Calculated properties

formula; space group; case; functional; remark; energy relative to the I4/mmm order [meV/atom]
W5NbTa2; Amm2; -; rev-vdW-DF2; doubtful: it includes the strain energy of another functional's geometry; 3.381
Cs3H2F; Cmcm; -; M06-SX; doubtful: it includes the strain energy of another functional's geometry; -2.963
InAlCu4Sc6; Cmmm; -; PET-OMat-S (machine-learned potential); -; -3.213
Yb4SiSe3; Cmmm; -; PET-OMat-S (machine-learned potential); -; 5.586
Ba4SbTe2I; F222; -; PBEsol+D3(BJ); doubtful: it includes the strain energy of another functional's geometry; 16.90
Sc2TiN3; Cmcm; -; DFT-HSE06; doubtful: it includes the strain energy of another functional's geometry; 1.224
Sc4SbTe3; P2/c; -; DFT-r2SCAN; doubtful: it includes the strain energy of another functional's geometry; -0.909
Bi3La4Te; P2/c; -; DFT (LDA); doubtful: it includes the strain energy of another functional's geometry; 1.666
BiCa4Te2Br; Cmme; -; DFT-PBEsol; -; 16.07
Y4Sb3Bi; P2/c; -; rMS-RPBEl; doubtful: it includes the strain energy of another functional's geometry; -1.080
CdSn2S3; I4/mmm; I4mm order; DFT-HSE06; doubtful: it includes the strain energy of another functional's geometry; 0.012
In4Rh6NbTi; Pmmm; -; HISS; doubtful: it includes the strain energy of another functional's geometry; 5.300
AlW2Nb; P4/mmm; P4/mmm order with 33% unlike pairs; HSE12s; doubtful: it includes the strain energy of another functional's geometry; -109.2
Pb2AcNaS4; F222; -; BEEF-vdW; doubtful: it includes the strain energy of another functional's geometry; 17.57
Ba4Rh2AgAuN2; P4/mmm; P4/mmm order with 100% unlike pairs; PET-OMat-S (machine-learned potential); -; -0.158
Pt9Pd3Sc2Mg2; Fmm2; -; optB88-vdW; doubtful: it includes the strain energy of another functional's geometry; -0.119
Li3UO4; Cmmm; -; SevenNet-l3i5 (machine-learned potential); -; 53.99
MnFe5Ni2; P42/mmc; -; SOGGA; doubtful: it includes the strain energy of another functional's geometry; 12.82